First-principles data

| formula | space group | system | functional | tensile stress (true) at 1% extension [GPa] | tensile stress (true) at 2.5% extension [GPa] | tensile stress (true) at 5% extension [GPa] | tensile stress (true) at 7.5% extension [GPa] | tensile stress (true) at 10% extension [GPa] | tensile stress (true) at 12.5% extension [GPa] |
|---|---|---|---|---|---|---|---|---|---|
| Al | Fm-3m | [110] tensile deformation with full transverse and shear relaxation | DFT (PBEsol) | 0.82 | 1.91 | 3.41 | 4.35 | 4.77 | 4.98 |